Compound, Symmetry, System, Functional, Remark, Result
amorphous ternary oxide containing indium and gallium in a mole ratio of 2 to 1, -, "In atom (bonded to 6 O; 2.84 Å from the defect) at interstitial H (charge +1; as a hydroxyl; nearest metals Ga at 2.6 Å, In at 2.7 Å, In at 2.8 Å, In at 2.8 Å and Ga at 3.1 Å)", LAK on r2SCAN geometries, "such values missed their lab check, which had only other elements; a learned potential made the glass", ¹¹⁵In NMR quadrupolar coupling parameter C_Q 167 MHz
the reaction NH3* + I* → NH2* + HI* on Mo(321) precovered with 6.3 I per nm², -, 1.11 nm² cell, optB88-vdW//rev-vdW-DF2, the same calculation in rev-vdW-DF2 missed its lab check on clean surfaces' barriers, "activation energy relative to the separately adsorbed reactants 2.05 eV; coverage-induced shift of the transition-state energy from its clean-surface value, both relative to the gas phase 1.62 eV"
amorphous oxide with a metal composition of In:Ga:Zn = 4:1:1, -, "O atom (bonded to 2 In, 1 Ga and 1 Zn; 2.55 Å from the defect) at an O vacancy (charge +2; the missing O was bonded to 4 In; nearest metals In at 2.0 Å, In at 2.6 Å, In at 2.6 Å, In at 2.7 Å and In at 3.6 Å)", LAK on r2SCAN geometries, such values missed their lab check; a learned potential made the glass; includes a lasting rearrangement of the glass, ¹⁷O quadrupolar coupling constant C_Q -1.62 MHz
4H-silicon carbide, -, "hydrogen interstitial next to a substitutional vanadium impurity at the silicon site, most favourable atomic arrangement for each defect charge", DD-r2SCAN, not checked against measurements, "Ω_rel for q = +1 with EF at the valence-band maximum 7.2 Å³; relaxation volume for q = +1, EF at the CBM 7.7 Å³; slope of defect formation energy vs. (001) biaxial tensile strain, charge state +1, Fermi level at VBM -268 meV/%; rate of change of the formation energy with uniaxial-stress tensile strain along [100], q = +1, Fermi energy at the valence band edge, lowest value over orientations -111 meV/%; max. dE_f/dε over orientations (uniaxial stress ∥ [100], tensile ε > 0, q = +1, EF = E_VBM) -104 meV/%"
BSG dielectric containing four boron atoms per 15 silicon atoms (represented by Si30B8O72), -, "reaction B-O + HCl → B-Cl + H-O of one molecule with one B-O bond, mean of representative bonds, n = 3", rev-vdW-DF2 on r2SCAN+rVV10 geometries, the same calculation in r2SCAN+rVV10 missed its lab check on reaction energies; the glass is a bond-switching model; at some sites the attacked bond doesn't fully break, energy of the product minus that of the free molecule plus the empty glass 0.60 eV
amorphous HfO2 film on a monolayer of MoS2, -, O atom (bonded to 3 Hf at 1.97 to 2.23 Å; 3.8 Å from the defect's centre; 4.2 Å into the amorphous HfO2 from the interface) at an O vacancy with added F (charge +1; 1.0 Å into the amorphous HfO2 from the interface) in a stack, r2SCAN ΔSCF on HSE06+D3(BJ) geometries, atoms' shifts narrowly missed their lab check; one small model of the interface, defect-induced shift in the O 1s binding energy of the same atom 0.44 eV
sinoite (disilicon dinitride oxide), -, "substitutional germanium impurity at the silicon site (Ge_Si), charge -2, atom: Ge with 1 O at 1.83 Å and 2 N at 2.03 to 2.04 Å, part of the defect", r2SCAN ΔSCF, "such values missed their lab check; metastable, as the same atoms form a lower defect", Ge 2p BE shift referenced to the germanium-on-silicon defect with charge 0 -3.19 eV; initial-state contribution to the Ge 2p core-level shift relative to substitutional Ge on the Si site in charge state 0 -3.11 eV; core-hole screening contribution to the Ge 2p binding-energy shift with respect to substitutional Ge_Si with charge 0 -0.08 eV
ordered Hf0.5Zr0.5O2, Pc, "vacancy-lanthanum pair (V_O–La_Hf), polar orthorhombic phase, Hf and Zr in alternate (001) planes, charge -1, on the O site with 2 Hf at 2.04 to 2.13 Å and 1 Zr at 2.17 Å, atom: O with 2 Zr at 2.10 to 2.24 Å, 1 Hf at 2.15 Å and 1 La at 2.47 Å, 2.5 Å from the defect", HSE06 ΔSCF on r2SCAN geometries, such values missed their lab check, O 1s core-level shift relative to the same site in the perfect crystal -0.55 eV; O 1s core-level binding energy shift relative to the average over O sites in the perfect crystal -0.31 eV
A-lanthana, -, "substitutional nitrogen impurity at the oxygen site (N_O), spin magnetic moments of 1 and 0 μB in charge states +6 and +5, respectively, metastable in charge state +5", HSE06, "it has rearranged away from the named sites; one charge is never the lowest (negative U); an unsure charge correction; such barriers missed their lab check, and real ones can be far lower", "classical electron trapping barrier from configuration-coordinate potential energy curves, defect charge +6 before capture 1.63 eV"
bare MgO(100), -, "reaction MgCl2(en)* + 2 H* (on O) → Mg vacancy holding 2 H + MgCl2(en)(g) (en = ethylenediamine) at a top Mg atom (originally bonded to 5 O), 1.41 nm² cell", rev-vdW-DF2//r2SCAN+rVV10, not checked against measurements; a state may be metastable, etch product desorption energy 2.31 eV
O vacancy in amorphous In–Mg–Zn–O with a cation ratio In:Mg:Zn of 3:1:2, -, "EF at the CBM, referenced to ½O2", r2SCAN, a learned potential made the glass; not checked against measurements, site-to-site standard deviation of the formation energy in charge state +2 0.74 eV
amorphous In-Ga-Zn oxide (In:Ga:Zn = 2:1:3), -, "O atom (bonded to 1 In, 1 Ga and 1 Zn; to 2 In, 1 Ga and 1 Zn without the defect; 2.65 Å from the defect) at interstitial H (charge -1; as H on metal; nearest metals Ga at 1.6 Å, In at 2.1 Å, In at 2.9 Å, Zn at 3.4 Å and Ga at 3.7 Å)", r2SCAN, such values missed their lab check; a learned potential made the glass; usually not the lowest form at this charge; includes a lasting rearrangement of the glass, ¹⁷O quadrupolar coupling constant C_Q 3.59 MHz; electric-field-gradient (EFG) asymmetry η 0.78
HfF* → Hf* + F* step on HfSi(210) terminated by Si (axes b < c < a), -, -, rev-vdW-DF2, this method puts whole depositions too far uphill, "surface reaction energy ΔE, each adsorbate in its own cell 0.95 eV"
α-cristobalite SiO2(101) slab bearing 4.9 single silanols (≡Si-OH) per square nanometer of surface, -, "band of the Si-O stretch of O bonded to Hf and Si (one mode per cell) at the reacting site after the step Hf-O-H* + GaMe3 → Hf-O-GaMe2* + CH4 (earlier: HfCl4 binds at O-H and loses Cl as HCl, then H2O replaces the grafted group's Cl with OH, releasing HCl (three times)), 1.6 nm² per periodic cell", rev-vdW-DF2, the product may have lower forms, mean internuclear distance r of the bonds taking part in the stretch 1.623 angstrom
alpha-silicon nitride, -, aluminum interstitial (Al_i), HSE06, a lower state may be missing; a charge may not be stable; the carriers may be the host's own; this method missed its lab check, minimum stable charge state -5 e
β-gallium(III) oxide, -, "vacancy-calcium pair (V_Ga–Ca_Ga), at Ga sites with 4 O neighbors (average 1.84 Å) and 4 O neighbors (average 1.84 Å), spin moment 3 μB in the +3 charge state and 4 μB in the +2 charge state", HSE06, "it has rearranged away from the named sites; the same atoms are lower as another defect; the spin is unsure; one charge is never the lowest (negative U); one vibration describes it poorly; from an extrapolated curve; such barriers missed their lab check, and real ones can be far lower", "classical electron trapping barrier from configuration-coordinate potential energy curves, defect charge +3 before capture 0.03 eV; Marcus barrier for conduction-band electron capture by the +3 charge state 0.00 eV"
aqueous-phase scission of the silicon–oxygen bond in Si(OSiH3)F2-OSiH3 (a molecular model for SiO2) by the F⁻ ion, -, "4 additional explicit water molecules, 1 M etchant, associative mechanism", ωB97M-V/C-PCM//B3LYP-D4, this method missed its lab check; the change with temperature is unreliable, log10(k_Eyring/s⁻¹) per bond at 80 °C with 1 mol/L etchant 4.9
one He atom interacting with a free-standing 1H-MoSe2 monolayer containing one V_Se on its top face, -, -, transition-state theory on r2SCAN+rVV10, "not checked against measurements; rough, by a factor of ten or more; no tunnelling", "common logarithm of the passage rate in s⁻¹ through one opening from gas at 1 bar and 25 °C -71.7; log10 of the permeation rate prefactor (s⁻¹ per pore, from the gas phase at 1 bar, 25 °C) 5.8; common logarithm of the passage rate in s⁻¹ through one opening from gas at 1 bar and 400 °C -28.0; log10 of the permeation rate prefactor (s⁻¹ per pore, from the gas phase at 1 bar, 400 °C) 6.3"
H-terminated Ge(111) with one H per top-layer Ge atom, -, "etch step I(g) → I (on the site's own Ge), with none of the surface's bonds parted (the first reaction of I• near the Ge-Ge back bond of (*Ge)3GeI), 1.25 nm² slab cell", HSE06-D3(BJ)//r2SCAN+rVV10, not checked against measurements; without the halogen atom's spin-orbit coupling, "adsorption energy E_ads prior to reaction, with negative values for exothermic adsorption -0.60 eV"
amorphous ternary oxide containing gallium and zinc in a mole ratio of 2 to 1, -, "Ga atom (bonded to 4 O; 3.89 Å from the defect) at interstitial H (charge -1; as H on metal; nearest metals Ga at 1.6 Å, Zn at 2.1 Å, Ga at 2.3 Å, Ga at 2.9 Å and Ga at 3.1 Å)", HSE06 on r2SCAN geometries, such values missed their lab check; a learned potential made the glass; usually not the lowest form at this charge; includes a lasting rearrangement of the glass, ⁷¹Ga quadrupole coupling constant (C_Q) 9.7 MHz
yttrium platinum silicide (YPt2Si2), I4/mmm, -, r2SCAN, the lattice has imaginary phonons at 295 K in one or more functionals, unit-cell edge length c 9.8207 angstrom
one additional B atom incorporated in an amorphous WSi2 matrix, -, "without quantum tunnelling, averaged across cells", r2SCAN + harmonic transition-state theory, "not checked against measurements; a site's energy may be too low, if the glass itself settled; the glass itself settled at a site, which makes this unsure; a most stable site has a host atom moved to another place, and a lower one may have been missed; for H in metallic glasses such barriers are mostly above the measured ones; a learned potential made the glass; may be off by several orders of magnitude", lg(D/(m²·s⁻¹)) at 25 °C -40.7; lg(D/(m²·s⁻¹)) at 100 °C -33.9; lg(D/(m²·s⁻¹)) at 400 °C -21.8
"freestanding (111)-oriented ZrO2 thin film 5 cation layers thick, cut from the ferroelectric orthorhombic Pca2_1 phase", -, "polar axis [001], HF-covered surfaces (1 HF/46 Å² each)", r2SCAN+rVV10, not checked against measurements; it may have no barrier to the lower form; sensitive to the arrangement of H; only metastable, ΔE_vac (P+ surface minus P− surface) -1.29 eV
amorphous La2Si2O7 network, -, "reaction La-O + H2S → La-SH + H-O of one molecule with one La-O bond, at one 2.41 Å bond chosen for a low-lying TS, where the attacked La has 7 O neighbors and the leaving O has 1 Si and 2 La, at 97° and 121° to the bond", PBE0-D3(BJ) on r2SCAN+rVV10 geometries, a learned potential made the glass; the attacked bond doesn't fully break, computed gamma-point energy gap of the simulation cell at the TS geometry 6.66 eV; computed zone-centre energy gap of the cell at the product geometry 6.23 eV
hydroxylated α-Al2O3(0001) (15.3 bridging OH/nm²), -, "band of the O-H stretch of OH bonded to two Al (one mode per cell) at the reacting site after the step O-SiMe3* + TiCl4 → O-TiCl3* + SiMe3Cl (earlier: SiMe3(NMe2) binds at O-H and loses NMe2 as HNMe2), 1.4 nm² per periodic cell", rev-vdW-DF2, such values missed their lab check in r2SCAN+rVV10; the product may have lower forms, harmonic wavenumber 3705 cm-1
Ru (ruthenium metal), P63/mmc, "Pd on Ru's site at the basal ⟨a⟩ edge dislocation, b = 1/3⟨11-20⟩, ξ ∥ ⟨1-100⟩, gliding on (0001), periodic images of the defect 9.3 Å apart along the line", RPBE on PBEsol geometries, the same calculation in r2SCAN missed its lab check in other metals, "defect–dislocation interaction energy, with attraction counted as positive 0.83 eV"
GaN (gallium(III) nitride), -, "vacancy-iron pair (V_N–Fe_Ga), most favourable atomic arrangement for each defect charge", DD-r2SCAN, not checked against measurements, "defect relaxation volume for q = 0 -2.0 Å³; dE_f/dε for biaxial strain in the (001) plane, tension positive, q = 0 12 meV/%; ∂E_form/∂ε for [100] uniaxial loading with free lateral relaxation, tensile strain positive, charge 0 4 meV/%"
Br impurity at the coincidence-matched Cu(111)/Ta(110) (bcc) heterointerface, -, "interfacial solute density of one atom per 0.78 nm², 14:10 surface cells in coincidence at 10.2°, tantalum layer strained by 3.1% and -2.7%", RPBE, "not checked against measurements; an idealized interface, with no sites tried inside the Ta", solute segregation energy to the lowest-energy site from a substitutional site in bulk Cu (negative if bound) -0.79 eV
gaseous nPrNH2, -, name: propylamine, binary-encounter-Bethe (BEB) theory on G0W0 levels//ωB97X-D3(BJ), not checked against measurements, total electron impact ionisation cross-section at 70 eV 11.6 Å²; total electron impact ionisation cross-section at 100 eV 11.4 Å²; total electron impact ionisation cross-section at 200 eV 9.00 Å²; total electron impact ionisation cross-section at 500 eV 5.27 Å²; total electron impact ionisation cross-section at 1000 eV 3.19 Å²
amorphous ternary oxide containing indium and zinc in a mole ratio of 1 to 2, -, "In atom (neighbours O at 2.11, 2.11, 2.14, 2.15 and 2.28 Å; nearest metal Zn at 3.05 Å; 2.43 Å from the defect) at an O vacancy (charge +2; the missing O was bonded to 2 In and 2 Zn; nearest metals In at 2.4 Å, In at 2.4 Å, Zn at 2.5 Å, Zn at 2.5 Å and Zn at 2.8 Å)", HSE06 on r2SCAN geometries, "such values missed their lab check, which had only other elements; a learned potential made the glass; includes a lasting rearrangement of the glass", ¹¹⁵In NMR quadrupolar coupling parameter C_Q 324 MHz; electric-field-gradient (EFG) asymmetry η 0.10
zinc-blende ZnS, F-43m, "P on S's site, net spin 1 μB at charge 0 and 0 μB at charge -1", HISS, "the carrier changes its orbital on the way; such barriers missed their lab check, and real ones can be far lower", "classical electron trapping barrier from configuration-coordinate potential energy curves, defect charge 0 before capture 1.31 eV; Marcus barrier for conduction-band electron capture by the 0 charge state 2.06 eV; activation barrier for capture of a hole at charge -1, Marcus model 0.10 eV"
amorphous Ga-Zn oxide (Ga:Zn = 5:1), -, "O atom (bonded to 2 Ga and 1 Zn; 3.51 Å from the defect) at interstitial H (charge -1; as a hydroxyl; nearest metals Ga at 2.3 Å, Ga at 2.6 Å, Ga at 2.7 Å, Zn at 3.0 Å and Ga at 3.2 Å)", HSE06 on r2SCAN geometries, such values missed their lab check; a learned potential made the glass; metals trap two of the electrons; includes a lasting rearrangement of the glass, ¹⁷O quadrupolar coupling constant C_Q 4.60 MHz